DFT results

1. SiO2 (space group P3121), α-quartz structure, in tension along [0001], other stresses relaxed: DFT-r2SCAN (remark: past the peak, where the crystal may have given way; past the first instability in r2SCAN) transverse strain (along [2-1-10], at 48.8% tensile strain) -11.1 %
2. H-terminated Si(100)-(2×1) with one H per dimer atom, reaction Si-H* + HfCl4 → Si-HfCl3* + HCl (ligand exchange on a hydrogen-ended surface), 1.18 nm² cell: transition-state theory on HSE06-D3(BJ)//r2SCAN+rVV10 (remark: not checked against measurements; the products lie above the transition state) log10 of the rate constant of crossing the barrier in s⁻¹ (from the adsorbed state, 300 °C) -0.8, log10 of the rate constant of crossing the barrier in s⁻¹ (from the adsorbed state, 400 °C) 1.3
3. hydroxylated m-ZrO2(-111) slab carrying 4.5 bridging OH per nm², bis(ethylcyclopentadienyl)ruthenium adsorbed on a full inhibitor layer of (dimethylamino)trimethylsilane (bound by SiMe3(NMe2) + H* → SiC3H9* + C2H7N; 3.0 per nm²), 1.33 nm² cell: transition-state theory on HSE06-D3(BJ)//r2SCAN+rVV10 (remark: not checked against measurements; with estimated vibrations) log10 of the rate constant of molecular desorption in s⁻¹ (150 °C) 11.8, log10 of the rate constant of molecular desorption in s⁻¹ (250 °C) 13.0
4. TiO2:Nd (α-PbO2 structure, 2 Nd_Ti and 1 V_O in the 16-f.u. cell), lowest arrangement found, stress-free, space group P1: HSE06 on r2SCAN+rVV10 geometries (remark: not checked against measurements; the α-PbO2-type cell is partly reconstructed; the α-PbO2-type cell's phonons weren't tested; 4f levels left out) calculated band gap 4.11 eV
5. 4H-SiC, tantalum interstitial defect (Ta_i), net spin 1 μB at charge +4 and 0 μB at charge +3: DD-r2SCAN (remark: the same atoms are lower as another defect; an unsure charge correction; such values missed their lab check) relaxation energy (charge +4, from the geometry of charge +3) 0.44 eV, Huang Rhys factor (charge +4, from the geometry of charge +3) 17, effective phonon energy (charge +4, along the +4/+3 configuration coordinate) 22 meV, relaxation energy (charge +3, from the geometry of charge +4) 0.50 eV, Huang Rhys factor (charge +3, from the geometry of charge +4) 18, effective phonon energy (charge +3, along the +4/+3 configuration coordinate) 24 meV
6. amorphous indium gallium zinc oxide with an atomic ratio of In:Ga:Zn = 3:1:2, In atom (bonded to 5 O; 3.79 Å from the defect) at an O vacancy (charge 0; the missing O was bonded to 3 In; nearest metals In at 1.3 Å, In at 1.9 Å, In at 2.6 Å, In at 3.6 Å and Zn at 3.8 Å): DFT-r2SCAN (remark: such values missed their lab check, which had only other elements; a learned potential made the glass) quadrupole coupling C_Q of ¹¹⁵In 174 MHz, field-gradient asymmetry η 0.68
7. Ni13Ga9 (space group C2/m, No. 12), r2SCAN structure, axes b < c < a: PBEsol + Boltzmann transport with a constant mean free path (remark: not checked against measurements) transverse orbital magnetoresistance Δρ/ρ (averaged over three axes, with field times mean free path at 100 T nm) 3.1 %, transverse orbital magnetoresistance Δρ/ρ (averaged over three axes, with field times mean free path at 1000 T nm) 66 %, longitudinal orbital magnetoresistance Δρ/ρ (averaged over three axes, with field times mean free path at 100 T nm) 1.7 %, longitudinal orbital magnetoresistance Δρ/ρ (averaged over three axes, with field times mean free path at 1000 T nm) 27 %
8. substitutional Mg on the Si site at the (112)[1-10] symmetric tilt grain boundary of C11b MoSi2, 1.22 solute atoms per nm²: r2SCAN + Landauer transport (remark: this method missed its lab check on pure metals' clean boundaries; the functionals differ widely on the added resistance; may not be converged; sensitive to the cell, as the crystal has few channels) specific resistance added to the clean boundary's 2.5 fΩ m², specific resistance 17.4 fΩ m², mean electron reflection probability 69.3 %, Landauer conductance per area 0.03990 ×10¹⁵ S/m²